ScGaN2 [Cm] (-1% uniaxial strain along [010]) was studied in hybrid DFT (HSE06), where its softest optical mode frequency at q = 0 (negative if unstable) equals 136.4 1/cm.
CaPdCu2 [R3m] was studied in DFT (PBEsol), where its softest optical mode frequency at q = 0 (negative if unstable) equals 85.52 1/cm.
Within DFT (PBEsol), BaMgPd2Cd2 [P-3m1] (constrained to the BaMgPd2Zn2 lattice) is found to have a softest optical mode frequency at q = 0 (negative if unstable) of 46.22 1/cm.
Within HSE12s+SOC, CaLiZrIn [F-43m] is found to have a softest optical mode frequency at q = 0 (negative if unstable) of 126.9 1/cm.
Within hybrid DFT (HSE06), CaSnS2 [P4/mmm] is found to have a softest optical mode frequency at q = 0 (negative if unstable) of -82.61 1/cm.
TaRh2In [Fm-3m] was studied in DFT (PBEsol), where its softest optical mode frequency at q = 0 (negative if unstable) equals 81.79 1/cm.
Within DFT (r2SCAN), PbSi5C4Ge2 [P3m1] is found to have a softest optical mode frequency at q = 0 (negative if unstable) of 47.20 1/cm.
Within DFT (PBEsol), Pd2CuIn [P4/mmm] is found to have a softest optical mode frequency at q = 0 (negative if unstable) of 114.3 1/cm, a phonon-limited in-plane resistivity ρ_ab at room temperature of 8.456 μΩ·cm, a c-axis electron-phonon resistivity at room temperature of 4.906 μΩ·cm, an e-ph coupling constant of 0.135 and an electronic MFP λ_e (T = 300 K) of 27.44 nm.
Hf6O [P-31m] (constrained to the Ti6O lattice) was studied in hybrid DFT (HSE06), where its softest optical mode frequency at q = 0 (negative if unstable) equals 103.6 1/cm.
Be2ZnCdSe4 [Pm] was studied in DFT (PBEsol), where its softest optical mode frequency at q = 0 (negative if unstable) equals 48.43 1/cm, its average high-frequency dielectric constant equals 6.873 and its n_∞ (orientational average) equals 2.622.
Within optB88-vdW, Cs2LiInF6 [P-3m1] is found to have a softest optical mode frequency at q = 0 (negative if unstable) of 50.67 1/cm.
Cu4Si [I4/m] (under uniaxial strain of +2.25% in the [001] direction, other dimensions fixed) was studied in DFT (r2SCAN), where its softest optical mode frequency at q = 0 (negative if unstable) equals 125.5 1/cm.
BeZn2Te3 [P3m1] (at 2 GPa) was studied in DFT (r2SCAN), where its softest optical mode frequency at q = 0 (negative if unstable) equals 40.15 1/cm.
SrCo2Pb2 [I4/mmm] (constrained to the SrCo2Sn2 lattice) was studied in SevenNet-0 (machine-learned potential) (remark: doubtful: it relaxed to a cell whose proportions differ from the given one's by over 8%), where its softest optical mode frequency at q = 0 (negative if unstable) equals -63.95 1/cm.
Rb2AuCl [P4/mmm] was studied in WC, where its softest optical mode frequency at q = 0 (negative if unstable) equals 52.84 1/cm.
Within hybrid DFT (HSE06), LuNbSi [P4/nmm] is found to have a softest optical mode frequency at q = 0 (negative if unstable) of 93.48 1/cm.
TiTa4Mo [C2/m] (+1.5% uniaxial strain along [100], other dimensions held) was studied in DFT (PBEsol), where its softest optical mode frequency at q = 0 (negative if unstable) equals 99.86 1/cm.
Within r2SCAN+rVV10, TlSnI3 [R-3] is found to have a softest optical mode frequency at q = 0 (negative if unstable) of 18.81 1/cm.
Sc3Cu3SiGe2 [P-62m] was studied in DFT (PBEsol), where its softest optical mode frequency at q = 0 (negative if unstable) equals 118.5 1/cm.
In2Ga4PAs5 [P3m1] was studied in SevenNet-l3i5+D3(BJ) (machine-learned potential), where its softest optical mode frequency at q = 0 (negative if unstable) equals 31.17 1/cm.
Within PET-OMat-S (machine-learned potential), Ca3Zn3BiP2H3 [R3] is found to have a softest optical mode frequency at q = 0 (negative if unstable) of 64.44 1/cm.
Within DFT (r2SCAN), InGaN2 [R3m] is found to have a softest optical mode frequency at q = 0 (negative if unstable) of 64.04 1/cm.
Zr3Te2Se [R32] was studied in vdW-DF3-opt2, where its softest optical mode frequency at q = 0 (negative if unstable) equals 108.3 1/cm.
Within DFT (PBEsol), Bi2O2Te [I4/mmm] (-0.8% (001) biaxial strain) is found to have a softest optical mode frequency at q = 0 (negative if unstable) of 59.10 1/cm.